Compound & Theory & Work per unit area to separate the interface into two free surfaces [J/m2] & Shortest interatomic distance across the interface [Å] & Interface dipole Δ [eV] \\
\hline
trigonal BaMg2P2(0001)/orthorhombic AlGaN2(100) [wurtzite (11-20)] junction & r2SCAN+rVV10 & 1.67 & 2.00 & -1.73 \\